formula	system	theory	result
α-cristobalite SiO₂(101) slab with 4.9 single Si–OH groups per square nanometer of surface	reaction O-H* + AlH3(NMe3) → O-AlH2(NMe3)* + H2 (first ligand exchange), 1.63 nm² cell	r²SCAN+rVV10	new Al-O bond length in the product 1.73 angstrom
hydroxylated m-ZrO₂(001) with 7.5 bridging OH groups per nm²	reaction O-H* + AlCl3 → O-AlCl2* + HCl (first ligand exchange), 1.07 nm² cell	r²SCAN+rVV10	length of the newly formed Al-O bond in the product 1.74 angstrom
hydroxylated hexagonal La2O3(0001), with 10.0 OH per nm²	reaction O-AlMe2* + H2O → O-AlMe(OH)* + CH4 (co-reactant's ligand exchange; following O-H* + AlMe3 → O-AlMe2* + CH4; the grafted Al is bonded to one O and one OH of the surface), 1.20 nm² cell	r²SCAN+rVV10	length of the newly formed Al-O bond in the product 1.81 angstrom; length of the newly formed H-O bond in the product 0.96 angstrom